Computed values

PtSe₂/Bi₂Te₃ vdW heterojunction
functional: r2SCAN+rVV10
binding energy: 14.8 meV/Å²
spacing: 3.43 Å
interface dipole: 0.110 eV

CaMg₂N₂(0001)/InAs(110) junction
functional: r2SCAN+rVV10 with HSE06 band edges
valence offset (film less substrate): -4.78e-05 eV
conduction offset (film less substrate): 3.02 eV

PtZr–a-ZrO₂ interface
functional: r2SCAN
remark: a learned potential made the glass; this method failed a lab check: effective work function on HfO₂
effective work function: 3.82 eV

CeO₂(110) on a SrTiO₃(110) substrate
functional: r2SCAN+rVV10
work of separation: 1.27 J/m²
shortest distance across: 2.27 Å
interface dipole: -1.03 eV

Pnma PtSi(011) on P42/mnm GeO2(100)
functional: r2SCAN+rVV10
shortest distance across: 1.66 Å
interface dipole: -1.15 eV

VIr₃(111) contact on Nb₂O₅(100)
functional: r2SCAN+rVV10 with HSE06 band edges
remark: this method failed a lab check: a barrier's change between two metals on one substrate
electron barrier: 0.792 eV
hole barrier: 3.32 eV

β-Al0.25In0.25Ga1.5O3/β-Al0.5Ga1.5O3 on β-Ga2O3(001)
functional: a dielectric-dependent hybrid+SOC
electron barrier from the first layer into the second: 0.346 eV
calculated first layer's gap: 5.04 eV
calculated second layer's gap: 5.39 eV

LiNbO₃(11−20) (lithium niobate structure) covered by Pt(111)
functional: r2SCAN+rVV10 with HSE06 band edges
electron barrier: 1.58 eV

Cu(110) contact on hexagonal CdSe(11-20)
functional: r2SCAN+rVV10 with HSE06 band edges
remark: this method failed a lab check: a barrier's change between two metals on one substrate
electron barrier: -0.173 eV
hole barrier: 1.63 eV
experiment: Cu on CdSe: Schottky barrier for electrons = 0.33 eV (298 K, vacuum-cleaved surface, photoresponse)

MgF₂(101)/CuInSe₂(101) junction, lattice match 2
functional: r2SCAN+rVV10 with HSE06 band edges
valence offset (film less substrate): -5.57 eV
conduction offset (film less substrate): 3.32 eV

CuAl(10-1) on a RbLuS₂(0001) substrate, lattice match 2
functional: r2SCAN+rVV10
shortest distance across: 3.65 Å
interface dipole: 2.90 eV

I41/amd ThCl4(100) on Fm-3m Rb2S(110)
functional: r2SCAN+rVV10 with HSE06 band edges
valence offset (film less substrate): -4.04 eV
conduction offset (film less substrate): -1.92 eV

Ru(0001) on CuAlO2(01−12) (delafossite structure)
functional: r2SCAN+rVV10
remark: this method failed a lab check: a work of adhesion's change between two substrates
work of separation: 1.61 J/m²
work of adhesion (at most twice the metal's surface energy): 1.61 J/m²
contact angle: 120 degrees

Pbcm CaNb2O4(010) on Pnma SrCO3(001)
functional: r2SCAN+rVV10 with HSE06 band edges
valence offset (film less substrate): 4.27 eV
conduction offset (film less substrate): -0.0378 eV

Mo₂N(001) contact on InP(100)
functional: r2SCAN+rVV10 with HSE06 band edges
remark: this method failed a lab check: a barrier's change between two metals on one substrate
electron barrier: 0.521 eV
hole barrier: 0.861 eV

Fm-3m LaSe(100) on P2/c MgWO4(010)
functional: r2SCAN+rVV10 with HSE06 band edges
remark: this method failed a lab check: a barrier's change between two metals on one substrate
electron barrier: 0.403 eV
hole barrier: 4.41 eV

SiSe₂(110)/tetragonal BaTiO₃(100) junction
functional: r2SCAN+rVV10 with HSE06 band edges
valence offset (film less substrate): 0.954 eV
conduction offset (film less substrate): 0.326 eV

trigonal La₂O₃(0001)/tetragonal BaTiO₃(100) junction
functional: r2SCAN+rVV10 with HSE06 band edges
valence offset (film less substrate): 0.185 eV
conduction offset (film less substrate): 2.17 eV

YGa₂(0001) on a Cu₂SiS₃(010) substrate
functional: r2SCAN+rVV10
shortest distance across: 2.67 Å
interface dipole: -1.38 eV

InP₀.₅As₀.₅/AlAs₀.₃₁₂₅P₀.₁₈₇₅Sb₀.₅ grown on InP(001)
functional: HSE06+SOC
electron barrier from the first layer into the second: 0.729 eV
hole barrier from the first layer into the second: -0.0599 eV
calculated first layer's gap: 0.834 eV
calculated second layer's gap: 1.50 eV

a-TiO₂/4H-SiC stack
functional: r2SCAN
remark: a learned potential made the glass
insulator density: 3.38 g/cm³
insulator's optical permittivity: 4.89

tetragonal Hf₂TcIn (P4/mmm)
functional: r2SCAN
net moment: 0.00 μB per atom

AlB2-type YSi₂(10-11) on a V₃B₂(100) substrate
functional: r2SCAN+rVV10
work of separation: 3.96 J/m²
shortest distance across: 2.03 Å
contact potential: -0.104 eV

Cr(100) on an Ag₂SiS₃(001) substrate
functional: r2SCAN+rVV10
shortest distance across: 2.33 Å
interface dipole: -1.08 eV